Relaxed structures from a DFT study of S on W's site at the ⟨100⟩ edge dislocation in W (Im-3m)

They can include metastable forms and reference structures, such as a clean host or a free molecule. Learned potentials proposed many of the starting structures, and made any amorphous part.

The host after the guest has left (W588), relaxed in PBEsol with the first 370 atoms held:
588
Lattice="33.445 0 0 0.0809 31.2054 2.2307 0 0 8.9226" pbc="T T T"
W 2.45 0.112 2.232
W 5.795 0.27 2.232
W 12.425 0.322 2.232
W 9.115 0.389 2.233
W 0.664 2.185 2.232
W 3.999 2.333 2.232
W 14.274 2.309 2.232
W 7.396 2.539 2.232
W 10.779 2.627 2.232
W 19.402 4.161 2.232
W 29.096 4.163 2.231
W 16.137 4.323 2.232
W 32.348 4.284 2.231
W 2.171 4.414 2.232
W 12.809 4.541 2.233
W 5.481 4.56 2.232
W 8.957 4.834 2.232
W 21.084 6.326 2.231
W 24.266 6.288 2.231
W 27.449 6.329 2.231
W 17.896 6.437 2.232
W 30.641 6.422 2.231
W 0.392 6.541 2.232
W 14.69 6.59 2.232
W 3.595 6.667 2.232
W 11.393 6.681 2.233
W 6.807 6.814 2.232
W 22.718 8.534 2.231
W 25.854 8.534 2.232
W 19.59 8.608 2.232
W 28.993 8.598 2.231
W 16.487 8.743 2.232
W 32.126 8.707 2.232
W 1.792 8.837 2.232
W 13.454 8.913 2.232
W 4.85 8.987 2.232
W 7.802 9.185 2.233
W 10.563 9.183 2.232
W 21.205 10.814 2.231
W 24.3 10.77 2.231
W 27.401 10.803 2.231
W 18.135 10.932 2.232
W 30.495 10.9 2.231
W 0.12 11.032 2.232
W 15.109 11.109 2.232
W 3.159 11.185 2.232
W 12.132 11.34 2.232
W 6.156 11.366 2.233
W 9.147 11.52 2.232
W 22.769 13.034 2.231
W 25.846 13.027 2.231
W 19.71 13.134 2.232
W 28.918 13.105 2.231
W 31.969 13.237 2.232
W 16.683 13.304 2.232
W 1.557 13.392 2.232
W 13.679 13.516 2.232
W 4.576 13.559 2.232
W 7.603 13.698 2.233
W 10.657 13.694 2.232
W 30.408 15.446 2.232
W 18.22 15.505 2.232
W 33.437 15.603 2.232
W 15.21 15.702 2.232
W 3.022 15.76 2.233
W 6.063 15.893 2.233
W 9.124 15.944 2.233
W 12.184 15.875 2.233
W 1.46 17.969 2.232
W 4.512 18.101 2.233
W 13.72 18.072 2.232
W 7.584 18.179 2.233
W 10.661 18.172 2.233
W 2.935 20.306 2.233
W 6.028 20.403 2.233
W 9.13 20.437 2.233
W 12.224 20.392 2.233
W 4.436 22.608 2.233
W 7.576 22.673 2.232
W 10.712 22.672 2.233
W 2.789 24.784 2.233
W 5.981 24.877 2.233
W 9.164 24.918 2.233
W 12.345 24.88 2.233
W 4.334 27.044 2.233
W 7.571 27.131 2.233
W 10.794 27.138 2.233
W 2.628 29.161 2.232
W 5.926 29.295 2.233
W 12.462 29.318 2.232
W 9.198 29.371 2.233
W 0.782 0.036 4.463
W 4.119 0.189 4.463
W 14.101 0.205 4.463
W 7.46 0.346 4.463
W 10.766 0.388 4.463
W 32.454 2.115 4.462
W 15.971 2.182 4.463
W 2.324 2.257 4.463
W 5.684 2.424 4.463
W 12.457 2.529 4.462
W 9.075 2.605 4.463
W 17.77 4.238 4.462
W 30.719 4.221 4.462
W 0.532 4.348 4.462
W 14.488 4.428 4.463
W 3.808 4.481 4.462
W 7.179 4.674 4.463
W 10.594 4.912 4.462
W 22.674 6.297 4.462
W 25.855 6.3 4.462
W 19.489 6.374 4.462
W 29.042 6.37 4.462
W 16.29 6.512 4.463
W 32.237 6.48 4.462
W 1.988 6.603 4.462
W 5.187 6.731 4.463
W 13.061 6.655 4.463
W 8.479 6.904 4.462
W 24.284 8.525 4.462
W 21.151 8.563 4.462
W 27.423 8.559 4.462
W 30.56 8.65 4.462
W 18.032 8.67 4.462
W 0.24 8.77 4.463
W 14.951 8.826 4.463
W 3.329 8.908 4.463
W 11.968 9.009 4.462
W 6.335 9.067 4.464
W 9.197 9.36 4.463
W 22.75 10.782 4.462
W 25.85 10.777 4.462
W 28.95 10.845 4.462
W 19.666 10.865 4.462
W 16.614 11.014 4.463
W 32.033 10.962 4.462
W 1.644 11.107 4.463
W 13.614 11.212 4.463
W 4.661 11.273 4.463
W 7.637 11.475 4.463
W 10.658 11.481 4.463
W 24.307 13.019 4.462
W 21.236 13.073 4.462
W 27.384 13.057 4.462
W 18.192 13.211 4.462
W 30.446 13.166 4.462
W 0.043 13.313 4.463
W 15.179 13.408 4.463
W 3.068 13.475 4.463
W 6.085 13.639 4.463
W 12.176 13.619 4.463
W 9.13 13.722 4.463
W 31.923 15.524 4.463
W 16.715 15.603 4.463
W 1.507 15.683 4.463
W 4.54 15.831 4.463
W 13.7 15.797 4.463
W 7.59 15.933 4.464
W 10.656 15.926 4.463
W 33.387 17.894 4.463
W 2.984 18.04 4.463
W 15.238 17.995 4.463
W 12.194 18.133 4.463
W 6.046 18.15 4.464
W 9.123 18.187 4.464
W 1.396 20.244 4.463
W 13.764 20.341 4.463
W 4.48 20.361 4.463
W 7.579 20.429 4.463
W 10.68 20.424 4.464
W 2.869 22.557 4.463
W 6.007 22.647 4.463
W 12.279 22.643 4.463
W 9.146 22.681 4.463
W 4.387 24.836 4.464
W 7.574 24.906 4.463
W 10.756 24.91 4.463
W 2.711 26.986 4.463
W 5.955 27.093 4.463
W 9.185 27.148 4.463
W 12.408 27.104 4.463
W 4.28 29.231 4.463
W 14.113 29.237 4.463
W 7.566 29.345 4.463
W 10.829 29.363 4.463
W 2.45 0.112 6.693
W 5.795 0.27 6.694
W 12.425 0.322 6.694
W 9.115 0.389 6.694
W 0.664 2.185 6.693
W 3.999 2.333 6.693
W 14.274 2.309 6.694
W 7.396 2.539 6.694
W 10.779 2.627 6.694
W 19.402 4.161 6.693
W 29.096 4.163 6.693
W 16.137 4.323 6.693
W 32.348 4.284 6.693
W 2.171 4.414 6.693
W 12.809 4.541 6.694
W 5.481 4.56 6.694
W 8.957 4.834 6.694
W 21.084 6.326 6.693
W 24.266 6.288 6.693
W 27.449 6.329 6.693
W 17.896 6.437 6.693
W 30.641 6.422 6.693
W 0.392 6.541 6.693
W 14.69 6.59 6.693
W 3.595 6.667 6.693
W 11.393 6.681 6.694
W 6.807 6.814 6.693
W 22.718 8.534 6.693
W 25.854 8.534 6.693
W 19.59 8.608 6.693
W 28.993 8.598 6.693
W 16.487 8.743 6.693
W 32.126 8.707 6.693
W 1.792 8.837 6.693
W 13.454 8.913 6.693
W 4.85 8.987 6.694
W 7.802 9.185 6.694
W 10.563 9.183 6.694
W 21.205 10.814 6.693
W 24.3 10.77 6.692
W 27.401 10.803 6.693
W 18.135 10.932 6.693
W 30.495 10.9 6.693
W 0.12 11.032 6.693
W 15.109 11.109 6.693
W 3.159 11.185 6.693
W 12.132 11.34 6.693
W 6.156 11.366 6.694
W 9.147 11.52 6.694
W 22.769 13.034 6.693
W 25.846 13.027 6.693
W 19.71 13.134 6.693
W 28.918 13.105 6.693
W 31.969 13.237 6.693
W 16.683 13.304 6.693
W 1.557 13.392 6.693
W 13.679 13.516 6.694
W 4.576 13.559 6.694
W 7.603 13.698 6.694
W 10.657 13.694 6.694
W 30.408 15.446 6.693
W 18.22 15.505 6.693
W 33.437 15.603 6.694
W 15.21 15.702 6.693
W 3.022 15.76 6.694
W 6.063 15.893 6.694
W 9.124 15.944 6.694
W 12.184 15.875 6.694
W 1.46 17.969 6.694
W 4.512 18.101 6.694
W 13.72 18.072 6.694
W 7.584 18.179 6.694
W 10.661 18.172 6.694
W 2.935 20.306 6.694
W 6.028 20.403 6.694
W 9.13 20.437 6.694
W 12.224 20.392 6.694
W 4.436 22.608 6.694
W 7.576 22.673 6.694
W 10.712 22.672 6.694
W 2.789 24.784 6.694
W 5.981 24.877 6.694
W 9.164 24.918 6.694
W 12.345 24.88 6.694
W 4.334 27.044 6.694
W 7.571 27.131 6.694
W 10.794 27.138 6.694
W 2.628 29.161 6.694
W 5.926 29.295 6.694
W 12.462 29.318 6.694
W 9.198 29.371 6.694
W 0.782 0.036 8.924
W 4.119 0.189 8.924
W 14.101 0.205 8.925
W 7.46 0.346 8.925
W 10.766 0.388 8.925
W 32.454 2.115 8.924
W 15.971 2.182 8.924
W 2.324 2.257 8.924
W 5.684 2.424 8.925
W 12.457 2.529 8.924
W 9.075 2.605 8.925
W 17.77 4.238 8.924
W 30.719 4.221 8.924
W 0.532 4.348 8.924
W 14.488 4.428 8.925
W 3.808 4.481 8.924
W 7.179 4.674 8.924
W 10.594 4.912 8.924
W 22.674 6.297 8.924
W 25.855 6.3 8.924
W 19.489 6.374 8.924
W 29.042 6.37 8.923
W 16.29 6.512 8.924
W 32.237 6.48 8.924
W 1.988 6.603 8.924
W 5.187 6.731 8.925
W 13.061 6.655 8.925
W 8.479 6.904 8.924
W 24.284 8.525 8.924
W 21.151 8.563 8.924
W 27.423 8.559 8.924
W 30.56 8.65 8.924
W 18.032 8.67 8.924
W 0.24 8.77 8.924
W 14.951 8.826 8.924
W 3.329 8.908 8.924
W 11.968 9.009 8.924
W 6.335 9.067 8.925
W 9.196 9.36 8.925
W 22.75 10.782 8.924
W 25.85 10.777 8.924
W 28.95 10.845 8.924
W 19.666 10.865 8.924
W 16.614 11.014 8.925
W 32.033 10.962 8.924
W 1.644 11.107 8.925
W 13.614 11.212 8.924
W 4.661 11.273 8.925
W 7.637 11.475 8.925
W 10.658 11.481 8.925
W 24.307 13.019 8.924
W 21.236 13.073 8.924
W 27.384 13.057 8.924
W 18.192 13.211 8.924
W 30.446 13.166 8.924
W 0.043 13.313 8.925
W 15.179 13.408 8.924
W 3.068 13.475 8.924
W 6.085 13.639 8.925
W 12.176 13.619 8.925
W 9.13 13.722 8.925
W 31.923 15.524 8.924
W 16.715 15.603 8.924
W 1.507 15.683 8.924
W 4.54 15.831 8.924
W 13.7 15.797 8.924
W 7.59 15.933 8.924
W 10.656 15.926 8.924
W 33.387 17.894 8.923
W 2.984 18.04 8.924
W 15.238 17.995 8.924
W 12.194 18.133 8.924
W 6.046 18.15 8.924
W 9.123 18.187 8.924
W 1.396 20.244 8.924
W 13.764 20.341 8.924
W 4.48 20.361 8.924
W 7.579 20.429 8.924
W 10.68 20.424 8.924
W 2.869 22.557 8.924
W 6.007 22.647 8.924
W 12.279 22.643 8.924
W 9.146 22.681 8.924
W 4.387 24.836 8.924
W 7.574 24.906 8.924
W 10.756 24.91 8.924
W 2.711 26.986 8.924
W 5.955 27.093 8.924
W 9.185 27.148 8.924
W 12.408 27.104 8.924
W 4.28 29.231 8.924
W 14.113 29.237 8.924
W 7.566 29.345 8.924
W 10.829 29.363 8.924
W 15.821 0.065 2.232
W 24.232 1.835 2.231
W 20.968 1.888 2.232
W 27.504 1.912 2.231
W 30.802 2.045 2.232
W 17.658 2.068 2.232
W 22.636 4.068 2.232
W 25.859 4.076 2.231
W 21.246 15.331 2.231
W 24.306 15.262 2.231
W 27.367 15.314 2.231
W 22.773 17.513 2.231
W 25.827 17.509 2.231
W 28.854 17.647 2.232
W 19.751 17.691 2.231
W 31.872 17.815 2.232
W 16.747 17.902 2.232
W 24.283 19.687 2.232
W 27.274 19.841 2.231
W 21.298 19.867 2.232
W 30.271 20.022 2.232
W 18.321 20.097 2.232
W 33.309 20.174 2.232
W 15.295 20.275 2.232
W 22.867 22.024 2.231
W 25.628 22.022 2.231
W 28.579 22.219 2.232
W 19.975 22.294 2.232
W 31.637 22.37 2.232
W 1.303 22.499 2.232
W 16.943 22.464 2.232
W 13.839 22.599 2.232
W 26.622 24.393 2.232
W 22.036 24.526 2.23
W 29.834 24.54 2.232
W 18.74 24.617 2.232
W 33.038 24.666 2.232
W 15.533 24.769 2.232
W 24.471 26.372 2.231
W 27.949 26.647 2.232
W 20.621 26.665 2.231
W 31.258 26.793 2.232
W 1.082 26.923 2.232
W 17.293 26.884 2.232
W 14.027 27.045 2.232
W 22.651 28.58 2.231
W 26.033 28.667 2.231
W 19.156 28.898 2.231
W 29.43 28.874 2.232
W 32.765 29.022 2.232
W 15.772 29.139 2.232
W 24.314 30.818 2.231
W 21.004 30.885 2.232
W 27.634 30.937 2.231
W 17.608 31.142 2.231
W 30.98 31.095 2.232
W 22.601 1.844 4.462
W 25.863 1.861 4.462
W 19.317 1.969 4.462
W 29.15 1.976 4.462
W 21.022 4.103 4.462
W 24.245 4.059 4.462
W 27.475 4.113 4.462
W 22.773 15.28 4.462
W 25.84 15.273 4.462
W 19.73 15.409 4.462
W 28.89 15.375 4.462
W 24.299 17.484 4.462
W 21.254 17.587 4.462
W 27.344 17.567 4.462
W 30.362 17.732 4.463
W 18.251 17.799 4.462
W 22.772 19.726 4.462
W 25.793 19.731 4.462
W 28.769 19.934 4.462
W 19.816 19.995 4.462
W 31.785 20.1 4.462
W 16.815 20.193 4.462
W 24.233 21.846 4.462
W 27.095 22.14 4.462
W 21.462 22.198 4.463
W 30.101 22.299 4.462
W 18.478 22.381 4.462
W 33.19 22.437 4.463
W 15.398 22.537 4.463
W 24.951 24.303 4.463
W 28.242 24.476 4.462
W 20.368 24.552 4.462
W 31.441 24.604 4.463
W 1.193 24.727 4.463
W 17.139 24.695 4.462
W 13.94 24.833 4.463
W 22.835 26.295 4.463
W 26.25 26.533 4.462
W 29.621 26.726 4.463
W 18.942 26.778 4.462
W 32.898 26.859 4.463
W 15.66 26.969 4.463
W 24.354 28.602 4.462
W 20.972 28.678 4.463
W 27.746 28.783 4.462
W 17.459 29.025 4.462
W 31.105 28.95 4.463
W 0.975 29.092 4.463
W 22.663 30.819 4.462
W 25.969 30.861 4.462
W 19.329 31.002 4.462
W 29.31 31.018 4.463
W 32.647 31.17 4.463
W 15.821 0.064 6.694
W 24.232 1.835 6.693
W 20.968 1.888 6.693
W 27.504 1.912 6.693
W 30.802 2.045 6.693
W 17.658 2.068 6.693
W 22.636 4.068 6.693
W 25.859 4.076 6.693
W 21.246 15.331 6.693
W 24.306 15.262 6.693
W 27.367 15.313 6.693
W 22.773 17.513 6.693
W 25.827 17.509 6.693
W 28.854 17.647 6.693
W 19.751 17.691 6.693
W 31.872 17.815 6.693
W 16.747 17.902 6.693
W 24.283 19.687 6.693
W 27.274 19.841 6.693
W 21.298 19.867 6.693
W 30.271 20.022 6.693
W 18.321 20.097 6.693
W 33.31 20.175 6.693
W 15.295 20.275 6.693
W 22.867 22.024 6.693
W 25.628 22.022 6.692
W 28.579 22.219 6.693
W 19.975 22.294 6.693
W 31.638 22.37 6.693
W 1.303 22.499 6.693
W 16.943 22.464 6.693
W 13.839 22.599 6.693
W 26.622 24.393 6.693
W 22.037 24.526 6.692
W 29.834 24.54 6.693
W 18.74 24.617 6.693
W 33.038 24.666 6.693
W 15.533 24.769 6.693
W 24.471 26.372 6.693
W 27.949 26.647 6.693
W 20.621 26.665 6.693
W 31.258 26.793 6.693
W 1.082 26.923 6.694
W 17.293 26.884 6.693
W 14.027 27.045 6.693
W 22.651 28.58 6.693
W 26.033 28.667 6.693
W 19.156 28.898 6.693
W 29.43 28.874 6.693
W 32.765 29.022 6.693
W 15.771 29.139 6.693
W 24.314 30.818 6.693
W 21.004 30.885 6.693
W 27.634 30.937 6.693
W 17.608 31.142 6.693
W 30.98 31.095 6.693
W 22.601 1.844 8.923
W 25.863 1.861 8.923
W 19.317 1.969 8.923
W 29.15 1.976 8.924
W 21.022 4.102 8.924
W 24.245 4.059 8.923
W 27.475 4.113 8.923
W 22.773 15.28 8.923
W 25.84 15.273 8.923
W 19.73 15.409 8.924
W 28.89 15.375 8.924
W 24.299 17.484 8.923
W 21.254 17.587 8.923
W 27.344 17.567 8.923
W 30.362 17.732 8.924
W 18.251 17.799 8.924
W 22.772 19.725 8.924
W 25.793 19.731 8.923
W 28.769 19.934 8.924
W 19.815 19.994 8.924
W 31.785 20.1 8.924
W 16.815 20.193 8.923
W 24.233 21.846 8.923
W 27.095 22.14 8.923
W 21.462 22.197 8.924
W 30.101 22.299 8.924
W 18.478 22.381 8.924
W 33.19 22.437 8.924
W 15.398 22.537 8.924
W 24.951 24.303 8.924
W 28.242 24.476 8.923
W 20.368 24.552 8.923
W 31.441 24.604 8.924
W 1.193 24.727 8.924
W 17.139 24.695 8.924
W 13.94 24.833 8.924
W 22.834 26.295 8.924
W 26.25 26.533 8.924
W 29.621 26.726 8.924
W 18.942 26.778 8.923
W 32.898 26.858 8.924
W 15.66 26.969 8.924
W 24.354 28.602 8.923
W 20.972 28.678 8.924
W 27.746 28.783 8.923
W 17.459 29.025 8.924
W 31.105 28.95 8.924
W 0.975 29.091 8.924
W 22.663 30.819 8.923
W 25.969 30.861 8.924
W 19.329 31.002 8.923
W 29.31 31.018 8.924
W 32.647 31.17 8.924

The defect in the perfect supercell (SW251), relaxed in PBEsol with the first 40 atoms held:
252
Lattice="22.0824 0 0 11.0412 20.0759 0 0 0 8.9226" pbc="T T T"
W 11.041 2.231 0
W 11.041 6.692 0
W 9.464 8.923 0
W 12.619 8.923 0
W 17.35 11.153 0
W 26.814 11.153 0
W 22.082 13.384 0
W 22.082 17.845 0
W 11.041 0 2.231
W 11.041 4.461 2.231
W 9.464 6.692 2.231
W 12.619 6.692 2.231
W 7.887 8.923 2.231
W 11.041 8.923 2.231
W 14.196 8.923 2.231
W 18.928 11.153 2.231
W 25.237 11.153 2.231
W 20.505 13.384 2.231
W 23.66 13.384 2.231
W 22.082 15.615 2.231
W 11.041 2.231 4.461
W 11.041 6.692 4.461
W 9.464 8.923 4.461
W 12.619 8.923 4.461
W 17.35 11.153 4.461
W 26.814 11.153 4.461
W 22.082 13.384 4.461
W 22.082 17.845 4.461
W 11.041 0 6.692
W 11.041 4.461 6.692
W 9.464 6.692 6.692
W 12.619 6.692 6.692
W 7.887 8.923 6.692
W 11.041 8.923 6.692
W 14.196 8.923 6.692
W 18.928 11.153 6.692
W 25.237 11.153 6.692
W 20.505 13.384 6.692
W 23.66 13.384 6.692
W 22.082 15.615 6.692
W 6.306 0 0.001
W 9.462 0 0
W 15.776 0 0.002
W 1.56 2.206 0.001
W 4.729 2.232 0
W 7.883 2.229 0
W 14.198 2.231 0
W 3.151 4.453 -0.001
W 6.305 4.461 0
W 9.463 4.461 0
W 12.619 4.462 0
W 15.777 4.462 -0.001
W 4.731 6.691 0
W 7.887 6.693 0
W 14.196 6.693 0
W 17.352 6.692 0
W 20.505 6.689 -0.001
W 23.658 6.689 -0.001
W 6.309 8.921 0
W 15.774 8.922 0
W 18.928 8.922 0
W 22.082 8.919 0
W 25.237 8.921 0
W 7.886 11.154 -0.001
W 11.042 11.157 0
W 14.196 11.153 0
W 20.505 11.153 0
W 23.66 11.153 0
W 9.467 13.389 0
W 12.617 13.389 -0.001
W 15.773 13.382 0
W 18.928 13.383 0
W 25.236 13.383 0
W 28.391 13.383 -0.001
W 14.184 15.63 0
W 17.346 15.612 0
W 20.504 15.614 0
W 23.66 15.615 0
W 26.82 15.613 -0.001
W 29.981 15.633 0.001
W 12.625 17.846 0.009
W 15.782 17.841 0
W 18.928 17.845 0.001
W 25.237 17.845 0
W 28.382 17.841 0
W 31.548 17.854 0.006
S 22.068 0.279 0.266
W 1.558 -0.001 2.212
W 4.73 -0.002 2.233
W 7.883 -0.001 2.23
W 14.197 0 2.231
W 17.352 -0.001 2.234
W 20.524 -0.001 2.211
W 3.15 2.22 2.227
W 6.307 2.23 2.23
W 9.462 2.23 2.23
W 12.62 2.231 2.23
W 15.775 2.23 2.229
W 18.931 2.222 2.228
W 4.73 4.458 2.231
W 7.885 4.46 2.23
W 14.197 4.461 2.231
W 17.352 4.458 2.229
W 20.502 4.466 2.229
W 23.664 4.466 2.229
W 6.309 6.691 2.23
W 15.774 6.692 2.231
W 18.927 6.689 2.228
W 22.082 6.691 2.23
W 25.237 6.69 2.228
W 17.351 8.923 2.23
W 20.504 8.922 2.23
W 23.66 8.922 2.231
W 26.815 8.924 2.23
W 6.309 11.152 2.231
W 9.463 11.154 2.23
W 12.619 11.154 2.23
W 15.773 11.152 2.232
W 22.083 11.153 2.23
W 7.886 13.387 2.226
W 11.042 13.384 2.232
W 14.197 13.386 2.227
W 17.35 13.384 2.231
W 26.815 13.385 2.231
W 9.462 15.607 2.237
W 12.62 15.605 2.238
W 15.77 15.617 2.231
W 18.926 15.614 2.231
W 25.238 15.614 2.231
W 28.395 15.617 2.23
W 11.045 17.804 2.239
W 17.349 17.844 2.231
W 20.504 17.845 2.231
W 23.66 17.845 2.23
W 26.816 17.844 2.231
W 14.189 17.851 2.229
W 29.978 17.852 2.229
W 22.082 2.27 2.267
W 3.137 -0.002 4.471
W 6.301 -0.001 4.459
W 9.463 -0.001 4.461
W 12.619 0 4.461
W 15.782 0 4.459
W 18.945 -0.002 4.471
W 1.582 2.236 4.458
W 4.727 2.227 4.461
W 7.885 2.23 4.461
W 14.197 2.231 4.461
W 17.355 2.228 4.461
W 20.498 2.234 4.456
W 3.155 4.459 4.461
W 6.306 4.458 4.462
W 9.463 4.461 4.461
W 12.619 4.461 4.461
W 15.776 4.458 4.46
W 18.927 4.461 4.461
W 22.082 4.46 4.462
W 4.732 6.692 4.461
W 7.886 6.691 4.461
W 14.196 6.691 4.461
W 17.35 6.692 4.461
W 20.505 6.69 4.461
W 23.66 6.688 4.462
W 6.309 8.921 4.462
W 15.774 8.921 4.461
W 18.927 8.922 4.461
W 22.082 8.922 4.461
W 25.237 8.921 4.462
W 7.887 11.156 4.462
W 11.041 11.153 4.462
W 14.196 11.155 4.462
W 20.505 11.153 4.461
W 23.66 11.153 4.462
W 9.464 13.384 4.462
W 12.619 13.383 4.463
W 15.773 13.384 4.462
W 18.927 13.384 4.462
W 25.238 13.384 4.462
W 28.392 13.384 4.462
W 11.041 15.62 4.466
W 14.196 15.614 4.462
W 17.347 15.616 4.462
W 20.504 15.614 4.461
W 23.66 15.615 4.461
W 26.818 15.616 4.461
W 29.969 15.615 4.462
W 12.619 17.844 4.462
W 15.766 17.846 4.462
W 18.926 17.845 4.461
W 25.238 17.846 4.461
W 28.398 17.845 4.462
W 31.546 17.845 4.461
W 11.042 20.071 4.462
W 1.573 0.004 6.699
W 4.74 0 6.689
W 7.887 -0.001 6.691
W 14.195 0 6.694
W 17.341 -0.001 6.689
W 20.507 0.007 6.699
W 3.146 2.22 6.693
W 6.308 2.23 6.692
W 9.463 2.231 6.692
W 12.619 2.231 6.691
W 15.775 2.23 6.692
W 18.934 2.221 6.693
W 22.08 2.24 6.651
W 4.729 4.456 6.691
W 7.886 4.461 6.693
W 14.196 4.461 6.692
W 17.352 4.457 6.691
W 20.502 4.461 6.693
W 23.662 4.46 6.693
W 6.309 6.691 6.693
W 15.774 6.692 6.692
W 18.928 6.688 6.694
W 22.082 6.691 6.692
W 25.237 6.688 6.694
W 17.351 8.923 6.691
W 20.505 8.922 6.692
W 23.66 8.921 6.692
W 26.815 8.923 6.692
W 6.309 11.152 6.691
W 9.464 11.155 6.693
W 12.619 11.154 6.693
W 15.773 11.152 6.692
W 22.083 11.152 6.692
W 7.887 13.389 6.697
W 11.041 13.385 6.692
W 14.196 13.388 6.696
W 17.35 13.384 6.692
W 26.815 13.384 6.691
W 9.465 15.615 6.688
W 12.617 15.614 6.687
W 15.77 15.618 6.692
W 18.927 15.614 6.692
W 25.238 15.614 6.692
W 28.396 15.619 6.692
W 11.044 17.846 6.697
W 17.35 17.845 6.692
W 20.504 17.845 6.692
W 23.66 17.846 6.692
W 26.815 17.846 6.692
W 14.188 17.851 6.694
W 29.978 17.852 6.694
W 12.619 0 8.922
W 17.351 2.234 8.922
W 20.516 2.212 8.921
W 18.931 4.455 8.921
W 22.082 4.453 8.919
W 11.042 15.624 8.922
W 14.228 20.055 8.909
W 29.933 20.062 8.907
